CaAgAs in P6_3/mmc | DFT (PBEsol) | lattice constant a 4.425 Å | lattice constant c 7.692 Å | density 5.674 g/cm³ | mean distance to the nearest neighbour 2.769 Å
Sb3N5 in Cmcm, -1.2% uniaxial strain along [001] | DFT (PBEsol) | lattice constant a 4.035 Å | lattice constant b 10.58 Å | lattice constant c 10.24 Å | density 6.611 g/cm³ | mean distance to the nearest neighbour 2.058 Å | shortest distance from N to its first shell of neighbours 2.001 Å